Computed values

Q: What does r2SCAN on HSE06 geometries give for a Ti–H defect pair (Ti<sub>Al</sub>–H<sub>i</sub>) in AlN (aluminum nitride) (charge -1, spin 1/2, about Cs symmetry, nucleus: Al with 4 N at 1.83 to 1.91 Å, 3.17 Å from the atom with the most spin, mean of 2 alike) (remark: the sign means little, as η is near 1)?
A: The ²⁷Al quadrupolar coupling constant is 3.27 MHz.